{"formula": "PrPt", "sg": "Pnma", "lab value": "PrPt (Cmcm): formation enthalpy = -206.9 kJ/mol, or -1.072 eV/atom (298 K, high temperature calorimetry)", "xc": "r2SCAN", "enthalpy of formation [eV atom⁻¹]": -1.21}
{"formula": "KGa₂Mo₆N₉", "sg": "P6̄", "xc": "r2SCAN", "enthalpy of formation [eV atom⁻¹]": -0.51}
{"formula": "PbSb2O6-type calcium metaantimonate", "sg": "P3̄1m", "xc": "r2SCAN", "enthalpy of formation [eV atom⁻¹]": -2.07}
{"formula": "ScHf₇TiN₁₁", "sg": "Cm", "xc": "PBEsol", "enthalpy of formation [eV atom⁻¹]": -1.78}
{"formula": "Ba4Sc3TcO12", "sg": "R-3m", "xc": "r2SCAN", "enthalpy of formation [eV atom⁻¹]": -3.10}
{"formula": "PbHf₂GeO₈", "sg": "I4̄2m", "xc": "r2SCAN", "enthalpy of formation [eV atom⁻¹]": -2.55}
{"formula": "Sr₁₆Hf₇VO₃₂", "sg": "P2/m", "xc": "PBE0", "enthalpy of formation [eV atom⁻¹]": -3.23}
{"formula": "La2Ru3Os", "sg": "R-3m", "xc": "r2SCAN", "enthalpy of formation [eV atom⁻¹]": -0.13}
{"formula": "CoSiN2", "sg": "Pna21", "xc": "r²SCAN+rVV10", "enthalpy of formation [eV atom⁻¹]": -0.76}
{"formula": "Be₂BPN₄", "sg": "P2₁/c", "xc": "r2SCAN", "enthalpy of formation [eV atom⁻¹]": -1.13}
{"formula": "AgCuZnSiTe₄", "sg": "I4̄", "xc": "HSE06", "enthalpy of formation [eV atom⁻¹]": -0.31}
{"formula": "InGa3O6", "sg": "Cm", "xc": "r2SCAN", "enthalpy of formation [eV atom⁻¹]": -1.99}